Within harmonic transition-state theory on RPBE//rev-vdW-DF2, the dissociation of adsorbed HCHO into adsorbed CH2 and O on N(CH3)2-precovered Mo(110) (4.5 N(CH3)2 per nm²) (cell cross-section 1.12 nm^2) (remark: the layer rearranges into a higher form than its reference, and a lower one may exist; any barrier to entering the layer is left out) is found to have a log10 of the reaction probability per collision from the gas (300 °C, if the layer doesn't block it) of -4.5.

Within r2SCAN meta-GGA, the complex formed by interstitial H and La-site Al in hexagonal La2O3 [P-3m1] (charge -1, Cs symmetry, local vibrational mode: the 4th highest of 7, mainly a stretch of O-Al) (remark: its lab check passed, but had no case like this) is found to have an isotope shift of the harmonic wavenumber (¹⁸O in place of ¹⁶O at an O 1.78 Å from the defect's Al) of -12.0 cm-1.

Fe on Ga's site next to Li on Ga's site in wurtzite GaN [P63mc] (charge 0, spin 5/2, about C1 symmetry) was studied in PBEsol on HSE06 geometries (remark: the ground state is unsure; may be spin-contaminated; not a gapped ground state in this method), where its net spin on all the Fe atoms equals 3.21 electrons, its net spin on all the Ga atoms equals 0.17 electrons, its net spin on all the Li atoms equals 0.02 electrons and its net spin on all the N atoms equals 1.59 electrons.

Within DD-r²SCAN, Al-site As in corundum (Al2O3) (μ_tot(q = -1) = 1 μB, μ_tot(q = -2) = 0 μB) is found to have a mass-weighted displacement ΔQ between the charge states (-1/-2) of 2.88 amu^½ Å and a largest displacement of an atom between the charge states (-1/-2) of 0.35 Å.

Mg on Hf's site next to a vacancy of O in monoclinic HfO2 [P21/c] (on the O site with 3 Hf neighbours at a mean 2.08 Å, net spin 1 μB at charge +1 and 0 μB at charge 0) was studied in HSE06 hybrid DFT (remark: one charge is never the lowest (negative U); such energies were too low in their lab check), where its vertical emission energy if radiative (electron capture at charge +1) equals 3.45 eV.

the initial complex of SiH2F2 with AlH3 on the gas-phase ligand-exchange pathway to SiH3F + AlH2F (2S+1 = 1) was studied in PW6B95-D3(BJ)//ωB97X-D3(BJ) (remark: not checked against measurements), where its enthalpy at 298 K relative to the separated reactants equals -40.7 kJ/mol.

An O atom (bonded to 2 In and 2 Zn; 3.41 Å from the defect) at an O vacancy (charge 0; the missing O was bonded to 2 In and 2 Zn; nearest metals In at 1.6 Å, In at 1.9 Å, Zn at 2.3 Å, Zn at 2.7 Å and Zn at 2.9 Å) in amorphous oxide with a metal composition of In:Ga:Zn = 5:1:6 was studied in r2SCAN meta-GGA (remark: such values missed their lab check; a learned potential made the glass), where its quadrupole coupling C_Q of ¹⁷O equals 2.01 MHz and its field-gradient asymmetry η equals 0.45.

the surface reaction Hf(CH3O)(CH3)_ads → Hf(CH3)_ads + CH3O_ads at the Hf/N-terminated (100) surface of HfN was studied in r²SCAN+rVV10//rev-vdW-DF2 (remark: this method puts whole depositions too far uphill), where its reaction energy (each species adsorbed separately) equals 1.06 eV.

the reaction TiCpCl3* → Ti(cyclo[CCHCHCHCH])Cl3* + H* on Al-terminated Al3Ti(110) precovered with 2.9 CH3CH(CH2)CH3 per nm² (1.4 nm² cell) was studied in rev-vdW-DF2 (remark: the layer rearranges into a higher form than its reference, and a lower one may exist; the search may have missed a lower arrangement of the layer), where its C-H distance in the transition state (breaking bond) equals 1.53 Å, its magnitude of the transition state's imaginary frequency (rigid slab) equals 980 cm-1, its net Bader charge on the adsorbate in the transition state equals -2.07 e and its zero-point correction to the forward barrier equals -0.20 eV.

Within HSE06 ΔSCF on r²SCAN geometries, Zr-site Au in monoclinic ZrO2 [P21/c] (charge -1, atom: O with 3 Zr at 2.05 to 2.18 Å, 3.0 Å from the defect) (remark: such values missed their lab check) is found to have a core-level O 1s binding-energy shift (relative to the same site in the perfect crystal) of -0.98 eV and a core-level O 1s binding-energy shift (relative to the mean over O's sites in the perfect crystal) of -0.73 eV.

The complex formed by a Ga vacancy defect and O-site F in beta-Ga2O3 (mean bond lengths 1.84 Å to the 4 O neighbours of the Ga site and 1.91 Å to the 3 Ga neighbours of the O site, net magnetization 1 μB at charge -1 and 0 μB at charge -2, metastable configuration of charge -1) was studied in HSE06 hybrid DFT (remark: the carrier changes its orbital on the way; such barriers missed their lab check, and real ones can be far lower), where its classical capture barrier from the configuration-coordinate curves (electron capture at charge -1) equals 0.31 eV and its Marcus capture barrier (electron capture at charge -1) equals 0.43 eV.

a reaction intermediate of MoOCl3 + Zn(C2H5)2 → MoO(C2H5)Cl2 + Zn(C2H5)Cl (ligand exchange, gas phase) (doublet, with both the old and the new bonds, off the path) was studied in ωB97X-D3(BJ), where its Zn-Cl distance (bond that the reaction forms) equals 2.53 Å and its Zn-Cl Mayer bond order (bond that the reaction forms) equals 0.31.

Within PBE0-D3(BJ)/SMD//B3LYP-D4 with 12 explicit outer waters, the solution-phase equilibrium [As(C6H4O2)(OH)4]⁻ ⇌ [AsO3(C6H5O2)]²⁻ + H2O + H⁺ in water (ligand, in any protonation state: catecholate) (remark: the same calculation in ωB97M-V/SMD missed its lab check; the method's mean absolute error on like measurements is 2.2 log units) is found to have a pKa at 25 °C of 6.0.

Within r2SCAN meta-GGA, F at the Σ11 (113)[1-10] symmetric tilt grain boundary of fcc Au (on the most open Au site of the GB, 1 solute/0.71 nm²) (remark: this method missed its lab check) is found to have a segregation energy from a substitutional site in bulk Au (negative if bound) of 0.09 eV.

A Ga atom (bonded to 4 O; to 5 O without the defect; 3.97 Å from the defect) at an O vacancy (charge +2; the missing O was bonded to 3 Ga; nearest metals Ga at 2.1 Å, Ga at 2.4 Å, Ga at 3.0 Å, Ga at 3.1 Å and Ga at 3.6 Å) in amorphous In-Ga-O with In:Ga = 1:5 was studied in r2SCAN meta-GGA (remark: not checked against measurements; a learned potential made the glass; includes a lasting rearrangement of the glass; without the cell's charged background, about 0.2 eV higher per unit of positive charge; with the core hole its sign may differ), where its initial-state Ga 1s binding-energy shift (relative to its element's mean in the defect-free film) equals 0.26 eV and its initial-state Ga 1s binding-energy shift (relative to the same atom without the defect) equals 0.37 eV.

An O atom (bonded to 2 Ga and 2 Zn; 3.37 Å from the defect) at an O vacancy (charge +2; the missing O was bonded to 2 In, 1 Ga and 1 Zn; nearest metals In at 1.9 Å, Ga at 2.0 Å, In at 2.6 Å, In at 2.9 Å and Zn at 3.2 Å) in amorphous oxide with a metal composition of In:Ga:Zn = 3:1:2 was studied in r2SCAN meta-GGA (remark: not checked against measurements; a learned potential made the glass; includes a lasting rearrangement of the glass; without the cell's charged background, about 0.2 eV higher per unit of positive charge; with the core hole its sign may differ), where its initial-state O 1s binding-energy shift (relative to its element's mean in the defect-free film) equals 0.39 eV and its initial-state O 1s binding-energy shift (relative to the same atom without the defect) equals -0.03 eV.

Within RPBE//rev-vdW-DF2, the reaction Ir(cod)(Cp)* + O* → Ir(cod)* + cyclo[CH(O)CHCHCHCH]* on Ir(211) precovered with 7.7 O per nm² (1.82 nm² cell, cod: 1,5-cyclooctadiene) (remark: the path may rise further; the barrier may be too low, as DFT didn't follow the whole path; only an estimate, as no saddle converged) is found to have an activation barrier from the separately adsorbed reactants of 1.28 eV.

Within r2SCAN meta-GGA, an O atom (bonded to 2 Ga and 1 Zn; 2.70 Å from the defect) at an O vacancy with one H 3.9 Å away (charge -1; as H on metal; the missing O was bonded to 3 Ga; the metals nearest to the vacant site are Ga at 1.3 Å, Ga at 1.5 Å, Zn at 1.8 Å, Zn at 3.2 Å and Zn at 3.3 Å) in amorphous Ga-Zn-O with Ga:Zn = 1:1 (remark: not checked against measurements; a learned potential made the glass; metals trap two of the electrons; without the cell's charged background, about 0.2 eV higher per unit of positive charge; with the core hole its sign may differ) is found to have an initial-state O 1s binding-energy shift (relative to its element's mean in the defect-free film) of -0.34 eV and an initial-state O 1s binding-energy shift (relative to the same atom without the defect) of 0.19 eV.

Within HSE06 ΔSCF on r²SCAN geometries, a Zn atom (neighbours O at 1.88, 1.89, 2.06 and 2.49 Å; nearest metal Ga at 2.92 Å; 2.95 Å from the defect) at interstitial H (charge +1; as a hydroxyl; nearest metals Ga at 2.3 Å, Ga at 2.6 Å, In at 2.7 Å, Zn at 3.0 Å and Ga at 3.2 Å) in amorphous In-Ga-Zn oxide (In:Ga:Zn = 1:4:1) (remark: not checked against measurements; a learned potential made the glass; without the cell's charged background, about 0.2 eV higher per unit of positive charge) is found to have a core-level Zn 2p binding-energy shift (relative to its element's mean in the defect-free film) of 0.99 eV.

The complex formed by Al-site Mg and Al-site Hf in wurtzite AlN (charge -1, spin 1/2, about Cs symmetry, nucleus: Al with 4 N at 1.89 to 1.93 Å, 2.98 Å from the atom with the most spin, mean of 2 alike) was studied in HSE06 hybrid DFT, where its quadrupole coupling eQVzz/h of ²⁷Al equals -1.50 MHz, its field-gradient asymmetry η equals 0.35, its net spin on the atom (in its Voronoi cell) equals 0.123 electrons, its net s spin on the atom (in its PAW sphere) equals 0.002 electrons, its net p spin on the atom (in its PAW sphere) equals 0.015 electrons and its net d spin on the atom (in its PAW sphere) equals 0.013 electrons.

Within r²SCAN with semicore states, an O atom (bonded to 3 In at 2.06 to 2.15 Å) in amorphous In-Ga-O with In:Ga = 2:1 (pristine, quenched model 6) (remark: such values missed their lab check; a learned potential made the glass) is found to have a quadrupole coupling C_Q of ¹⁷O of 3.73 MHz.

Within HSE06 on r²SCAN+rVV10 geometries, antipolar orthorhombic (Pbca) HfO2 doped with 6.25 cat.% Y, charge-compensated by oxygen vacancies on 1.56% of the O sites (epitaxially strained to the (111) plane of the polar phase at +3% biaxial strain, in its own lowest-energy orientation, single Hf30Y2O63 SQS) (remark: not checked against measurements) is found to have a computed band gap (counting any defect levels) of 5.62 eV.

The complex formed by interstitial F and Si-site P in 4H-SiC [P63mc] (4H polytype, charge +1, spin 1/2, on the quasi-cubic site of Si, about C1 symmetry, nucleus: P with 4 C at 1.77 to 1.84 Å, part of the defect, 1.77 Å from the atom with the most spin) was studied in PBEsol on HSE06 geometries (remark: this charge is never the stable one; the isotropic part lacks core polarization; in a test radical the isotropic part was over 25% off the all-electron value), where its isotropic ³¹P hyperfine coupling a equals -1.22 MHz and its axial ³¹P hyperfine coupling b (A∥ = a + 2b) equals -2.54 MHz.

Si–Si bond scission by aqueous OH⁻ in SiF3-Si(SiH3)2GeH3 (SiGe cluster model) (explicit solvation by 3 further H2O, 1 mol dm⁻³ etchant, by an associative mechanism) was studied in ωB97M-V/SMD//B3LYP-D4 (remark: this method missed its lab check), where its Gibbs energy of the first intermediate relative to the separated reactants (adduct, 25 °C) equals -72.1 kJ/mol, its Gibbs energy of the second transition state relative to the separated reactants (Si-O forms, 25 °C) equals -38.1 kJ/mol, its Gibbs energy of the second intermediate relative to the separated reactants (adduct, 25 °C) equals -42.9 kJ/mol, its Gibbs energy of the third transition state relative to the separated reactants (Si-Si breaks, 25 °C) equals -25.9 kJ/mol, its Gibbs energy of the third intermediate relative to the separated reactants (with the bond broken and a new group on the center, 25 °C) equals -50.8 kJ/mol and its Gibbs energy of the fourth transition state relative to the separated reactants (H transfer, 25 °C) equals -41.4 kJ/mol.

Interstitial Au in rhombohedral Bi3SbTe6 [R-3m] (chemically ordered alloy) was studied in DD-RSH-CAM (remark: a lower state may be missing; this method missed its lab check), where its highest stable charge equals 1 e and its lowest stable charge equals 0.00 e.

Within HISS, O_i at the SiO2/Al0.25Ga0.75N interface for both polarities of Al0.25Ga0.75N (5.7 Å into the amorphous SiO2 from interface 2, the N face, (000-1), of Al0.25Ga0.75N against SiO2, bonded to 1 O + 1 Si at charge +1, bonded to 1 Ga + 1 Si at charge -2) (remark: one site in one model; includes a wider rearrangement of the stack; the defect moves or rebonds away from this site; not converged with the cell's size; its depth differs with its charge; the same calculation in HSE06 missed its lab check) is found to have a transition level above valence band of Al0.25Ga0.75N (0/-2) of 2.81 eV.

CH2CHCH2 adsorbed on Pt(111) was studied in r²SCAN+rVV10//rev-vdW-DF2 (remark: the same calculation in rev-vdW-DF2 missed its lab check), where its formation energy (against CH4(g) and H2(g)) equals 1.69 eV.

Within DD-RSH-CAM, Zn-site Mo in cubic ZnS is found to have a distance from the Mo atom to its nearest neighbour, S (charge -1) of 2.44 Å and a displacement of the Mo atom from the lattice site (charge -1) of 0.19 Å.

Within DD-PBE0 on HSE06 geometries, the complex formed by O-site F and O-site F in hexagonal GeO2 (charge -1, spin 1/2, about C1 symmetry, nucleus: O with 2 Ge at 1.72 to 1.82 Å, 1.82 Å from the atom with the most spin, the higher in isotropic coupling's size of 2 such) (remark: this charge is never the stable one) is found to have an isotropic ¹⁷O hyperfine coupling a of -112 MHz, an axial ¹⁷O hyperfine coupling b (A∥ = a + 2b) of -7.20 MHz, a quadrupole coupling eQVzz/h of ¹⁷O of -7.62 MHz and a net spin on the atom (in its Voronoi cell) of 0.055 electrons.

Within RPBE//r²SCAN+rVV10, the etch step *Mo + *NH2 + HF(g) → *Mo-F + NH3(g) (HF turning NH2 into NH3; once the site has reacted with 2 HF) on clean β-Mo2N(001) (1.44 nm^2 surface supercell) (remark: not checked against measurements; a barrierless path may exist; a higher saddle may lie on the way; its electronic state is in doubt; r2SCAN+rVV10's magnetism here may be an artefact; the surface is metastable, as it has a lower form) is found to have an activation barrier (from the adsorbed state) of 0.37 eV, a transition-state energy (relative to the separated reactants) of 0.04 eV and a reverse barrier (from the adsorbed products) of 1.06 eV.

Within transition-state theory on HSE06-D3(BJ)//r²SCAN+rVV10 with a ωB97M-V cluster correction, the reaction N-H* + Ti(OEt)4 → N-Ti(OEt)3* + EtOH (first ligand exchange) on β-Si3N4(0001) functionalized with 6.0 NH2 and 6.0 NH per square nanometer (slab area 1.50 nm² per cell) (remark: r2SCAN+rVV10 missed its lab check on barriers; the products lie above the transition state) is found to have a log10 of the rate constant of crossing the barrier in s⁻¹ (from the adsorbed state, 100 °C) of 3.8, a log10 of the rate constant of crossing the barrier in s⁻¹ (from the adsorbed state, 200 °C) of 5.7, a log10 of the rate constant of crossing the barrier in s⁻¹ (from the adsorbed state, 300 °C) of 7.0 and a log10 of the rate constant of crossing the barrier in s⁻¹ (from the adsorbed state, 400 °C) of 7.9.

ZrCl4 adsorbed on H-terminated Ge(110), with one H on each top Ge atom (molecularly adsorbed at 0.74 per nm²) was studied in RPBE-D3//r²SCAN+rVV10 (remark: not checked against measurements), where its adsorption energy (negative if bound) equals -0.44 eV.